AlZnCuY3Mg3 (space group P-6); r²SCAN; lattice constant a 7.477 Å; cell parameter along the c axis 4.196 Å
2H-SnS2 (space group P-3m1), neutral Sn vacancy, 27-atom cell; HSEsol; total spin magnetic moment of the cell 4 Bohr magnetons; maximum site-projected spin moment 0.403 Bohr magnetons